DFT results

a Si dangling bond (backed by three O) near the interface of SiO2 on Si(001) (model 4), 3.3 Å into the amorphous SiO2 from interface 1, total charge 0, reaction: Si• + H2O → Si-OH + H | r²SCAN (remark: one path at one site in one model; the bonds that change differ from those named; a higher saddle may be missing; only one step of a longer route, starting from an intermediate; only H's modes are counted; not checked against measurements) | ΔZPE of the forward barrier for H: -0.229 eV | ZPE correction to the forward barrier (D): -0.162 eV | ΔE_ZPE,rev (H): 0.014 eV | zero-point contribution to the barrier of the back reaction with deuterium: 0.010 eV | reaction ZPE change, products minus reactants, with ¹H: -0.243 eV | ΔZPE of reaction for D: -0.172 eV
N vacancy near the Si₃N₄/polar-Al₀.₂₅Ga₀.₇₅N interfaces, 3.4 Å into the amorphous Si3N4 from interface 1, the metal face, (0001), of Al0.25Ga0.75N against Si3N4, total charge +1, reaction: the N vacancy + H2 → 2 H on its cations | r²SCAN (remark: one path at one site in one model; only H's modes are counted; not checked against measurements) | ΔZPE of the forward barrier for H: 0.004 eV | ZPE correction to the forward barrier (D): 0.003 eV | ΔE_ZPE,rev (H): -0.060 eV | zero-point contribution to the barrier of the back reaction with deuterium: -0.042 eV | reaction ZPE change, products minus reactants, with ¹H: 0.064 eV | ΔZPE of reaction for D: 0.045 eV
host N atom near the interface of Si₃N₄ on Si(001), 0.1 Å into the Si from interface 1, total charge +1, reaction: H in a bond of the channel → H on the interface's N | r²SCAN (remark: one path at one site in one model; the products have a lower arrangement; only H's modes are counted; not checked against measurements) | ΔZPE of the forward barrier for H: -0.079 eV | ZPE correction to the forward barrier (D): -0.056 eV | ΔE_ZPE,rev (H): -0.190 eV | zero-point contribution to the barrier of the back reaction with deuterium: -0.134 eV | reaction ZPE change, products minus reactants, with ¹H: 0.111 eV | ΔZPE of reaction for D: 0.078 eV
O vacancy near the interface of amorphous SiO2 on rutile SnO2(101), 1.9 Å into the rutile SnO2 from interface 1, total charge 0, reaction: the O vacancy + H2 → 2 H on its cations | r²SCAN (remark: one path at one site in one model; the H2 is bound to the site; only H's modes are counted, with one too many at the saddle; not checked against measurements) | ΔZPE of the forward barrier for H: -0.060 eV | ZPE correction to the forward barrier (D): -0.043 eV | ΔE_ZPE,rev (H): -0.008 eV | zero-point contribution to the barrier of the back reaction with deuterium: -0.005 eV | reaction ZPE change, products minus reactants, with ¹H: -0.053 eV | ΔZPE of reaction for D: -0.037 eV
V_O near the SiO₂/Si₀.₇₅Ge₀.₂₅(001) interface, Si₀.₇₅Ge₀.₂₅ strained to Si, 5.7 Å into the amorphous SiO2 from interface 1, total charge +1, reaction: Si-H-Si → Si-Si + H on a nearby anion | r²SCAN (remark: one path at one site in one model; the products have a lower arrangement; only H's modes are counted; not checked against measurements) | ΔZPE of the forward barrier for H: -0.057 eV | ZPE correction to the forward barrier (D): -0.040 eV | ΔE_ZPE,rev (H): -0.154 eV | zero-point contribution to the barrier of the back reaction with deuterium: -0.109 eV | reaction ZPE change, products minus reactants, with ¹H: 0.097 eV | ΔZPE of reaction for D: 0.069 eV
carbon dangling bond with three silicon back bonds near the interface between SiO₂ and the polar surfaces of 4H-SiC, 0.8 Å into the 4H-SiC from interface 2, the C face, (000-1), of 4H-SiC against SiO2, total charge 0, reaction: C• + NH3 → C-NH2 + H | r²SCAN (remark: one path at one site in one model; only H's modes are counted; not checked against measurements) | ΔZPE of the forward barrier for H: -0.232 eV | ZPE correction to the forward barrier (D): -0.164 eV | ΔE_ZPE,rev (H): 0.063 eV | zero-point contribution to the barrier of the back reaction with deuterium: 0.045 eV | reaction ZPE change, products minus reactants, with ¹H: -0.296 eV | ΔZPE of reaction for D: -0.209 eV